rev-vdW-DF2//r2SCAN+rVV10 predicts that the reaction Ru(EtCp)2 → Ru(EtCp)* + EtCp* (Ru(EtCp)2 = bis(ethylcyclopentadienyl)ruthenium) at a full inhibitor layer of iodoethane (bound by EtI → C2H5* + I*; 2.7 per nm²), less one molecule per cell, on bare Cu(111) surface (1.48 nm² cell) (remark: not checked against measurements; the inhibitors move aside, over an unknown barrier) has a ΔE_r for forming the adsorbed products from the non-interacting reactants of 0.13 eV.
RPBE//rev-vdW-DF2 gives the reaction CCCC* → CCC* + C* on Co/Si-terminated CoSi(100) (remark: not checked against measurements; the surface itself rearranges) a ΔE_rxn (species adsorbed separately) of 0.85 eV.
ωB97M-V//r2SCAN+rVV10 gives the reaction O-H* + HfCl4 → O-HfCl3* + HCl at a full inhibitor layer of (dimethylamino)trimethylsilane (bound by SiMe3(NMe2) + H* → SiC3H9* + C2H7N; 2.7 per nm²) on amorphous MoO3 with 4.1 × 10¹⁴ OH/cm² (model of Mo native oxide) (1.46 nm² cell) (remark: not checked against measurements; a surface atom is drawn up, over an unknown barrier; one patch of a glass that a learned potential made) an E(separated products) − E(separated reactants) of 0.05 eV.
RPBE//rev-vdW-DF2 predicts that the decomposition of adsorbed Ta(CH3C(CH2)CH3)I4 into adsorbed TaI4 and adsorbed CH3C(CH2)CH3 on the Al-terminated (110) surface of Al3Ta (remark: this method puts whole depositions too far uphill) has a ΔE_rxn (species adsorbed separately) of -1.47 eV.
HSE06-D3(BJ)//r2SCAN+rVV10 predicts that the reaction H* + H* → H2(g) (recombinative desorption) at two top atoms that surface each other across a trough (Ge-H and Ge-H) on H/Si(110) (1.25 nm² cell) (remark: not checked against measurements) has a reaction energy with products at infinite separation of 1.80 eV, a surface reaction energy excluding product desorption of 1.76 eV and an energy required to desorb the gaseous product of 0.05 eV.
rev-vdW-DF2 predicts that the dissociation of adsorbed CHNH into adsorbed CNH and H on the Ni/Si-terminated NiSi(111) surface (remark: not checked against measurements) has a ΔE_rxn (species adsorbed separately) of 0.42 eV.
r2SCAN+rVV10//rev-vdW-DF2 predicts that bond cleavage in MoO(NH3)Cl2* yielding MoO(NH2)Cl2* and H* on the Mo/N-terminated (001) facet of β-phase Mo2N (remark: this method puts whole depositions too far uphill) has a ΔE_rxn (species adsorbed separately) of -1.09 eV.
optB88-vdW//rev-vdW-DF2 gives the dissociation of adsorbed CH2CHNH into adsorbed CH2CHN and H on the Al/Ni-terminated NiAl(110) surface (remark: not checked against measurements) a ΔE_rxn (species adsorbed separately) of -0.14 eV.
rev-vdW-DF2 gives W(CH3)* + H* → W* + CH4* on W(110) (remark: this method puts whole depositions too far uphill) a ΔE_rxn (species adsorbed separately) of 0.50 eV.
r2SCAN+rVV10//rev-vdW-DF2 gives conversion of the ring species cyclo[C(CH2CH3)CH2CH2CH2CH2]* to cyclo[C(CH2CH3)CH2CH2CH2CH]* with release of H* onto Rh(211) (remark: not checked against measurements; the slab's lower magnetic state isn't used) a ΔE_rxn (species adsorbed separately) of -0.75 eV.
r2SCAN+rVV10//rev-vdW-DF2 predicts that protonation of adsorbed acac by CH3OH* to form Hacac* and CH3O* on Ru(10-11) (Hacac: acetylacetone (enol), acac: acetylacetonate) (remark: not checked against measurements) has a ΔE_rxn (species adsorbed separately) of -0.05 eV.
rev-vdW-DF2//r2SCAN+rVV10 predicts that the reaction O-H* + (O)2TaCl3* → (O)3TaCl2* + HCl (later ligand exchange; following O-H* + TaCl5 → O-TaCl4* + HCl and then O-H* + O-TaCl4* → (O)2TaCl3* + HCl; the grafted Ta is bonded to two O of the surface) on OH-terminated amorphous SiO2 (4.1 OH/nm²) (1.45 nm² cell) (remark: not checked against measurements; may be largely strain; one patch of a glass that a learned potential made) has a reaction energy with products at infinite separation of 0.79 eV, a surface reaction energy excluding product desorption of 0.55 eV and an energy required to desorb the gaseous product of 0.24 eV.
rev-vdW-DF2 predicts that the reaction Ir(acac)2* + H* → Ir(acac)* + Hacac* on Si-terminated IrSi(011) (axes b < a < c) (Hacac: acetylacetone (enol), acac: acetylacetonate) (remark: this method puts whole depositions too far uphill) has a ΔE_rxn (species adsorbed separately) of -0.02 eV.
r2SCAN+rVV10//rev-vdW-DF2 gives Br transfer from Al(CH3CH(CH2)CH3)2Br* to the Al-terminated γ-TiAl(110) surface to give Al(CH3CH(CH2)CH3)2* and Br* (remark: this method puts whole depositions too far uphill; the slab's lower magnetic state isn't used) a ΔE_rxn (species adsorbed separately) of 0.10 eV.
r2SCAN+rVV10 predicts that the reaction N-H* + HfCp(NMe2)3 → N-Hf(C5H5)(NMe2)2* + HNMe2 (HfCp(NMe2)3 = (cyclopentadienyl)tris(dimethylamido)hafnium) at a full inhibitor layer of methanesulfonic acid (bound by MeSO3H + NH2* → CH3SO3* + NH3; 3.4 per nm²) on non-crystalline Si3N4 with 4.3 surface NH2 and 4.3 surface NH per square nanometer (1.16 nm² cell) (remark: not checked against measurements; a spectator ligand has slipped on or left its metal; its edge-sharing tetrahedra may be unusually reactive; one patch of a glass that a learned potential made; the slab has a lower form) has a ΔE_r for forming the adsorbed products from the non-interacting reactants of 1.57 eV and an E(separated products) − E(separated reactants) of 1.69 eV.
RPBE//rev-vdW-DF2 predicts that MoO(OH)Cl2* + H* -> MoOCl2* + H2O* on Mo (110) (remark: this method puts whole depositions too far uphill) has a ΔE_rxn (species adsorbed separately) of 0.72 eV.
rev-vdW-DF2 gives the splitting of adsorbed CH3CH2CH2C into adsorbed CH3CH2CHC and one hydrogen adatom on the silicon-terminated (10-11) plane of hexagonal MoSi2 (remark: not checked against measurements) a ΔE_rxn (species adsorbed separately) of -0.17 eV.
HSE06-D3(BJ)//r2SCAN+rVV10 with a ωB97M-V cluster correction gives the reaction C2H5* → H* + C2H4(g) (β-hydride elimination; the group's β H atom goes to the Si atom that bore the alkyl) at two bonded surface atoms (Si-C2H5 and C-H) on otherwise H-terminated 4H-SiC(11-20) (1.07 nm² cell) (remark: not checked against measurements) a reaction energy with products at infinite separation of 1.53 eV, a surface reaction energy excluding product desorption of 1.30 eV and an energy required to desorb the gaseous product of 0.23 eV.
optB88-vdW//rev-vdW-DF2 predicts that SiBr2Cl2* → SiBr2Cl* + Cl* on the Si-terminated tetragonal WSi2(112) surface (remark: not checked against measurements) has a ΔE_rxn (species adsorbed separately) of -1.58 eV.
RPBE//rev-vdW-DF2 gives the reaction AlCl2* → AlCl* + Cl* on Ir(111) (remark: this method puts whole depositions too far uphill) a ΔE_rxn (species adsorbed separately) of 0.18 eV.
rev-vdW-DF2//r2SCAN+rVV10 predicts that the ligand transfer O* + NbCl5 → O-NbCl4* + Cl*, which hands Cl to a top Hf atom (originally bonded to 5 O) on bare amorphous HfO2 surface (1.19 nm² cell) (remark: not checked against measurements; one patch of a glass that a learned potential made; the ligand ends on another atom) has an E_rxn at the lowest-energy site found, separated reactants → product of -3.31 eV.
optB88-vdW//r2SCAN+rVV10 gives the reaction [C2H6N]* + Ru(C6H6)(chd) → [C2H6N]Ru(C6H6)* + chd (Ru(C6H6)(chd) = (benzene)(1,3-cyclohexadiene)ruthenium) at a full inhibitor layer of bis(dimethylamino)dimethylsilane (bound by SiMe2(NMe2)2 → SiC4H12N* + C2H6N*; 1.1 per nm²) on bare (100) face of TiN (1.78 nm² cell) (remark: not checked against measurements; a spectator ligand has slipped on or left its metal) an E(separated products) − E(separated reactants) of 0.10 eV.
r2SCAN+rVV10 predicts that the reaction Si-H + H2O → Si-OH + H2 of one molecule with one Si-H bond in a-Si:H with C_H = 10 at.% (simulation cell: H12Si108) (mean over 3 typical bonds) (remark: this method missed its lab check on reaction energies; a learned potential made the glass; some cells of the glass have a lower form) has an E(reacted glass) + E(gas-phase by-product) − E(pristine glass) − E(gas-phase reactant) of -0.60 eV.
rev-vdW-DF2 gives the reaction C2H5* → CH3* + CH2* on Hf/N-terminated HfN(100) (remark: not checked against measurements; the program warned about an electronic state) a ΔE_rxn (species adsorbed separately) of 0.42 eV.